r2SCAN meta-GGA run on La2MgTiO6 (lanthanum magnesium titanate) (space group C2/m) finished: bulk elastic modulus = 162 GPa
r2SCAN meta-GGA run on Ag2HgS2Se2Si (space group Fmm2) finished: bulk elastic modulus = 56 GPa
r2SCAN meta-GGA run on AgPt5Si (space group P4/mmm) finished: bulk elastic modulus = 218 GPa
r2SCAN meta-GGA run on GaRhRuSc (space group Pmmm) finished: bulk elastic modulus = 182 GPa
r2SCAN meta-GGA run on As2MgPd5Y (space group P4/mmm) finished: bulk elastic modulus = 129 GPa
r2SCAN meta-GGA run on VS (vanadium monosulfide) (space group Cmcm) finished: bulk elastic modulus = 97 GPa
r2SCAN+U run on Na3Fe(PO4)2 (space group C2/c) finished: bulk elastic modulus = 85 GPa
r2SCAN meta-GGA run on F3LiPb (space group R3c) finished: bulk elastic modulus = 42 GPa
r2SCAN meta-GGA run on Co2GeLa5 (space group I4/mcm) finished: bulk elastic modulus = 46 GPa
r2SCAN meta-GGA run on Hf2Rh9Sn (space group P4/mmm) finished: bulk elastic modulus = 233 GPa
r2SCAN meta-GGA run on GaLaNi (space group C2/m) finished: bulk elastic modulus = 66 GPa
r2SCAN+rVV10 run on FeSe2V (space group P-4m2) finished: bulk elastic modulus = 30 GPa
r2SCAN+rVV10 run on C10H8BrNO2 (space group P-1) finished: bulk elastic modulus = 14 GPa
r2SCAN meta-GGA run on Cu2HfSSe2 (space group C2/m) finished: bulk elastic modulus = 57 GPa
r2SCAN meta-GGA run on ZrMnGe (space group P4/nmm) finished: bulk elastic modulus = 120 GPa
r2SCAN meta-GGA run on Ag2Ca6Zn (space group Fmmm) finished: bulk elastic modulus = 28 GPa
r2SCAN meta-GGA run on Ba3Ca7 (space group C2/m) finished: bulk elastic modulus = 14 GPa
r2SCAN meta-GGA run on La2Zr2O7 (space group C2/m) finished: bulk elastic modulus = 98 GPa; vs expt.: La2Zr2O7 (pyrochlore, Fd-3m): bulk modulus 171 GPa (298 K, value for fully dense material, ultrasonic pulse-echo)
r2SCAN meta-GGA run on Al10Ru2U (space group Cmcm) finished: bulk elastic modulus = 123 GPa
r2SCAN meta-GGA run on Ca4Pt (space group I41/amd) finished: bulk elastic modulus = 28 GPa
r2SCAN meta-GGA run on Ge7Ir3 (space group Im-3m) finished: bulk elastic modulus = 163 GPa
r2SCAN+rVV10 run on Au2La5N2 (space group Ima2) finished: bulk elastic modulus = 71 GPa
r2SCAN meta-GGA run on Pr2Rh3Si (space group R-3m) finished: bulk elastic modulus = 142 GPa
r2SCAN+U+rVV10 run on TlMo2O2Cl7 (space group Pmmn) finished: bulk elastic modulus = 16 GPa
r2SCAN meta-GGA run on Cu2NiSnS4 (copper nickel tin sulfide) (space group P1) finished: bulk elastic modulus = 76 GPa
r2SCAN meta-GGA run on BaIn2Pd (space group Cmcm) finished: bulk elastic modulus = 45 GPa
r2SCAN meta-GGA run on Ga3NiSr4 (space group Pmm2) finished: bulk elastic modulus = 32 GPa
r2SCAN+rVV10 run on C8H16CuN8Ni (space group P-1) finished: bulk elastic modulus = 15 GPa
r2SCAN meta-GGA run on ordered Sr0.5Ca1.5Zn (space group P4mm) finished: bulk elastic modulus = 24 GPa
r2SCAN meta-GGA run on ordered Ba0.5Ca0.5F (space group R-3m) finished: bulk elastic modulus = 40 GPa
r2SCAN+rVV10 run on Sr6Bi2ON (space group Fm-3m) finished: bulk elastic modulus = 47 GPa
r2SCAN meta-GGA run on TiIrAl (space group P-62m) finished: bulk elastic modulus = 195 GPa